Calculated properties

HSE06 on r²SCAN geometries gives an O atom (bonded to 1 Ga and 2 Zn; 2.95 Å from the defect) at an O vacancy holding two H (charge +2; as one H on metal and a hydroxyl; the missing O was bonded to 2 Ga and 1 Zn; nearest metals Ga at 1.8 Å, Ga at 1.9 Å, Zn at 2.3 Å, Zn at 2.7 Å and Zn at 3.6 Å) in amorphous Ga-Zn oxide (Ga:Zn = 1:2) (remark: such values missed their lab check; a learned potential made the glass; the sign means little, as η is near 1) a ¹⁷O quadrupolar coupling constant C_Q of 4.85 MHz. ωB97M-V//ωB97X-D3(BJ) predicts that the gas-phase dissociation Co(CO)(NO)(OH2) → Co(NO)(OH2) + CO (remark: not checked against measurements; unsure, as CCSD(T) disagrees; spin-contaminated) has a BDE at 0 K of 1.22 eV. HSE06 predicts that near-interface oxygen vacancy in a-HfO2/a-In3GaZn2O8 (d = 0.1 Å from interface 1 into a-HfO2, first shell 2 Hf / 1 Zn) (remark: one site in one model; one charge is only metastable; not converged with the cell's size; a lower structure may be missing; this method missed its lab check) has an E(+2/0) − E_V, with E_V of amorphous In3GaZn2O8 of 3.38 eV, a thermodynamic transition level (+2/0), energy below the conduction band minimum of amorphous In3GaZn2O8 of -1.12 eV, an E(+2/0) − E_V, with E_V of amorphous HfO2 of 3.80 eV and a thermodynamic transition level (+2/0), energy below the conduction band minimum of amorphous HfO2 of 1.76 eV. transition-state theory on r²SCAN+rVV10 predicts that the reaction O-H* + CoCp2 → O-Co(C5H5)* + CpH (CoCp2 = bis(cyclopentadienyl)cobalt) at a full inhibitor layer of bis(dimethylamino)dimethylsilane (bound by SiMe2(NMe2)2 + H* → SiC4H12N* + C2H7N; 2.1 per nm²) on OH-terminated amorphous SiO2 (4.1 OH nm⁻²) (at a gas pressure of 10 Pa, in a 1.45 nm² simulation cell) (remark: not checked against measurements; one patch of a glass that a learned potential made; the slab has a lower form; with estimated vibrations) has a lg(k_des/s⁻¹) for gaseous product desorption, T = 250 °C of 12.7 and a log10 of the reaction probability per surface collision at 250 °C of -23.0.